crystal; space group; system; theory; remark; result
Sc5SiTe4; I4/m; (100) surface, 4.5 Å film; r²SCAN+D3(BJ)-ATM; -; mean density of states in a window of roughly ±0.2 eV centred on E_F 0.678 states/eV per atom
Cu1 Pt1; Pmc21, No. 26; -; hybrid DFT (HSE06); -; mean density of states in a window of roughly ±0.4 eV centred on E_F 0.444 states/eV per atom
Hg1 S3 Te1 Zn3(11-20) surface; P3m1, No. 156; 10.0-Å-thick slab; hybrid DFT (HSE06); -; calculated minimum direct band gap 1.903 eV
ZrRhPdAl; I-4m2; (100) surface, 8.3 Å film; AM05; -; mean density of states in a window of roughly ±0.2 eV centred on E_F 0.626 states/eV per atom
ordered CdS0.75Te0.25; R3m, No. 160; -; MACE-MPA-0 (machine-learned potential); -; volume 28.7 A^3/atom
F3 Lu1; Pm-3m, No. 221; substitutional sulfur impurity at the fluorine site (SF), substituted fraction x = 1/24; optB88-vdW; -; "calculated largest eigenvalue gap in the neighborhood of the Fermi level 3.684 eV; calculated highest occupied to lowest unoccupied eigenvalue gap 0.895 eV"
H2 Ra2 S1; I4/mmm, No. 139; -; vdW-DF2; -; bulk modulus 33 GPa
PrSF; P4/nmm; (100) surface, 5.8 Å film; hybrid DFT (HSE06); -; total magnetic moment per atom 0.67 μB/atom
Y4ScAg5; P4/mmm; (101) surface, 10.3 Å film; DFT (LDA); -; work function φ 3.76 eV
Cd1 K2 P2 Rb2; R3m, No. 160; -; N12-SX; -; volume 37.7 A^3/atom
SrRu2O6; P-31m; -; r²SCAN+D3(BJ); doubtful: a missing or small moment may come from starting with too little spin, or none; heat of formation -1.59 eV per atom
InAl5N4As2; R3; -; DD-RSH-CAM; -; "calculated largest eigenvalue gap in the neighborhood of the Fermi level 1.758 eV; calculated highest occupied to lowest unoccupied eigenvalue gap 1.758 eV"